| Crystal | Symmetry | Case | Functional | Maximum atomic displacement in the host lattice [Å] |
|---|---|---|---|---|
| cadmium aluminum tin oxide Cd3Al2SnO8 | Cm, monoclinic | neutral O vacancy (VO) (site 8 of 8), 28-atom cell | DFT (PBEsol) | 0.337 |
| calcium sulfide CaS | I4/mmm, tetragonal | neutral interstitial H atom (H_i), under -1.5% of biaxial strain in the (001) plane, 32-atom cell | DFT (PBE) | 0.069 |
| Ru-Ir compound RuIr | P-6m2, hexagonal | neutral interstitial H atom (H_i), 36-atom cell | DFT (PBEsol) | 0.050 |
| Sr2MnO4 | I4/mmm | neutral O vacancy (next to 1 Mn), 28-atom cell | r2SCAN meta-GGA | 0.193 |